Simulation summary

- bare W(110), surface W atom (bonded to 10 W, and to Si and I of the adsorbate; 0.1 Å above the adsorbate-free surface's top heavy atom; one of 2 alike) beside reacted SiH2I2 (split into SiH2 (on W) and 2 × I (on W)), coverage 0.88 per nm²: r2SCAN on r2SCAN+rVV10 geometries (remark: other products may be lower) W Bader charge (ground state) 0.07 e, atoms-in-molecules (AIM) charge on W with the core vacancy present and its charge counted -0.56 e, highest minus lowest initial-state W 4f7/2 core-level shift (CLS) among like atoms 0.15 eV
- amorphous Si3N4 with 4.3 NH2 and 4.3 NH per nm², reaction iPrOH → OiPr* + H* (by O-H scission, opening one of the surface's Si-N bonds; iPrOH = isopropanol), 1.16 nm² cell: r2SCAN+rVV10 (remark: one patch of a glass that a learned potential made; the slab has a lower form) Bader charge of the reacting Si atom at the transition state 3.15 e, Bader charge of the reacting N atom at the transition state -1.73 e, Bader charge of the reacting O atom at the transition state -1.24 e, Bader charge of the reacting H atom at the transition state 0.49 e
- substitutional Ru at the Ni site of the Σ5 (310)[001] symmetric tilt grain boundary in CsCl-type NiAl, solute coverage of one atom per 0.78 nm²: DFT (r2SCAN) (remark: not checked against measurements; the host has moments that may be an artifact) Δ(2γ_int) per solute atom in the Rice-Wang model, solute in the as-cleaved position (negative = embrittling) 0.64 eV, ΔW$_{sep}$ per unit area, no solute redistribution after cleavage 0.13 J m⁻², solute segregation energy to the free surface of NiAl, substitutional bulk reference, no migration to another surface site after cleavage (negative favours segregation) 0.24 eV
- reaction NH2* + NH* → NH3* + N* on N-terminated ε-TaN(10-11): harmonic transition-state theory on optB88-vdW//rev-vdW-DF2 (remark: the same calculation in rev-vdW-DF2 missed its lab check on barriers) log10(k$_f$/s⁻¹) at 200 °C, per site at unit coverages -1.6, log10(k$_f$/s⁻¹) at 300 °C, per site at unit coverages 0.9, log10(k$_f$/s⁻¹) at 400 °C, per site at unit coverages 2.7, log10 of the reverse reaction rate per site in s⁻¹ at unit coverages and 300 °C 10.7
- outward migration of hydrogen at the Ni/Si-terminated (010) surface of NiSi, axes b < a < c, 1.7 H atoms/nm², from its most stable site up to 2.15 Å deep to that on the surface: r2SCAN+rVV10 on rescaled rev-vdW-DF2 geometries (remark: not checked against measurements) overall energy barrier without zero-point correction 0.15 eV
- NbP [I41md], free-standing 0.61 nm diameter [100] nanowire, 6 atoms per repeat, as Nb3P3, 300 K, current along the wire: RPBE on rescaled r2SCAN geometries (remark: not checked against measurements) ballistic quantum conductance at ΔE$_F$ = -0.2 eV 4.99 G₀, ballistic quantum conductance at ΔE$_F$ = -0.1 eV 4.96 G₀, ballistic quantum conductance at ΔE$_F$ = +0.1 eV 4.97 G₀, ballistic quantum conductance at ΔE$_F$ = +0.2 eV 4.69 G₀
- defective α-AlF$_3$(01$\bar{1}$2) surface with one AlF$_3$ added as an ad-unit, reaction Al(HCOO)* + 2 F* → AlF2(HCOO)(g) at the added Al atom (originally bonded to 5 F), 1.92 nm² surface cell: r2SCAN+rVV10 (remark: not checked against measurements; a state may be metastable) desorption energy of the volatile etch product 3.39 eV
- an adlayer of dmpd on Ru(10-11), 1.59 nm² cell, dmpd: 2,4-dimethylpentadienyl: RPBE//rev-vdW-DF2 (remark: not checked against measurements; a forced packing, past saturation) E$_{form}$ per adsorbate (mean, 3.2 nm⁻², reference states CH$_4$(g), H$_2$(g)) 8.10 eV, E$_{form}$ per adsorbate (mean, 3.8 nm⁻², reference states CH$_4$(g), H$_2$(g)) 8.83 eV
- double-layer PtS$_2$ with a 180° interlayer rotation and atomic planes stacked AbC CbA from bottom to top, out-of-plane pressure of 2 GPa, stacking labeled bottom to top, anions in uppercase: HSE06-D3(BJ) on r2SCAN+rVV10 geometries (remark: not checked against measurements; sensitive to the layer spacing, which this method didn't relax) energy (enthalpy) change on going from AbC AcB to this stacking 277.03 meV per unit cell
- C [Fd-3m], slip by 1/2[1-10] on (111), in the shuffle set, under 3% compressive strain along the plane's normal, counting the work against that constant stress: PBEsol on r2SCAN geometries (remark: not checked against measurements) unstable stacking energy, atoms relaxed laterally as well as along the fault normal 9922 mJ/m²
- La–Hg pair (neutral atoms, isolated), lowest state found, impact parameter b = 0, vs. E$_{cm}$: scalar-relativistic LDA (remark: not checked against measurements) minimum approach distance at an energy of 1 eV 2.305 Å, minimum approach distance at an energy of 3 eV 2.131 Å, minimum approach distance at an energy of 10 eV 1.864 Å, minimum approach distance at an energy of 30 eV 1.586 Å, minimum approach distance at an energy of 100 eV 1.285 Å, minimum approach distance at an energy of 300 eV 1.035 Å
- rutile TiO$_2$, H$_\text{i}$–H$_\text{i}$ complex, charge 0, spin 1, about C1 symmetry, nucleus: Ti with 6 O at 1.99 to 2.04 Å, 5.46 Å from the atom with the most spin: DD-PBE0 on HSE06 geometries (remark: hardly checked against measurements for such a metal; much of the isotropic part may be the PAW potential's error; the orbital term is left out, and may be large) isotropic HFCC of titanium-47 10.8 MHz
- diffusion of cobalt along the Σ5 (210)[001] symmetrical tilt grain boundary in body-centered cubic niobium: RPBE (remark: the same calculation in r2SCAN missed its lab check) activation energy for diffusion along [001] (including any defect formation energy) 1.16 eV
- α-quartz SiO2(0001) with 9.7 geminal silanols per nm², etch step (*O)2SiF2 + H2(g) → (*O)SiHF2 + *OH (H2 breaking the Si-O back bond), 1.44 nm² cell: r2SCAN+rVV10 (remark: charges from the smooth valence density) overall Bader (AIM) charge on the atoms of gas-phase origin at the TS geometry -0.04 e, combined Bader charge of the atoms originally in the gas phase, with the products still adsorbed 0.04 e
- a shorted capacitor of wurtzite Al0.67Sc0.33N (0001) between Pt(111) electrodes, 8 cation planes thick, ordered alloy with zigzag chains of the rarer cation, fcc Pt strained to fit the film, abrupt single-domain model, with 1/3 H added for each outermost cation at its top interface, polarized away from the top interface, at the interface that the polarization points away from: r2SCAN+rVV10 (remark: not checked against measurements) interface distance d from the film's terminal cations to the electrode's first atomic layer 2.78 Å, first-layer buckling of the electrode 0.30 Å, Q$_{Bader}$/A of the electrode's nearer half -0.23 e/nm², average Bader charge per H atom in the film's outermost H layer 0.39 e, average Bader charge per N atom in the film's outermost N layer -1.87 e, maximum H–cation rumpling at the film's termination (positive for H outward) 1.11 Å
- fragmentation of gaseous (SiF$_3$)$_2$O into SiF$_3$O and SiF$_3$⁻ upon electron capture, parent molecule: hexafluorodisiloxane: CCSD(T)//ωB97X-D3(BJ) (remark: not checked against measurements) thermochemical reaction threshold ΔE(0 K) 4.15 eV